Calculated properties

Within HSE06, Ni2AgSn (Ama2) (at 2 GPa) is found to have a calculated E_gap of 0.00 eV. Ne (#225) (at p = 4 GPa) was studied in r2SCAN+rVV10, where its conduction-band effective mass equals 0.70 m0. Experimentally, Ne (solid, Fm-3m) at ambient pressure has an electron mass of 0.5 m_e (from Wannier series of CH3I impurity, impurity exciton spectra). O2Pr2Se (#164) was studied in r2SCAN, where its highest spin magnetic moment among all atomic sites equals 1.852 μB. Within SCAN0, BaLa2MgS5 (#140) (+2% [110] uniaxial strain) is found to have a calculated E_gap of 3.27 eV. Ag6Pt (#166) (at p = 10 GPa) was studied in PBEsol, where its cell volume per atom equals 15.4 A^3/atom. Ba4Sn3Ge9 (Cm) (+1.6% uniaxial strain along [001], other dimensions held) was studied in HSE03, where its density of states N(E) averaged over approximately E_F ± 0.4 eV equals 0.364 states/eV per atom. AgSn2Te3 (#71) was studied in HSE06 (remark: doubtful: it includes the strain energy of another functional's geometry), where its E_f equals -0.21 eV atom⁻¹. Pd2RuSc4Zn (#166) was studied in HSEsol, where its density of states N(E) averaged over approximately E_F ± 0.2 eV equals 0.430 states/eV per atom.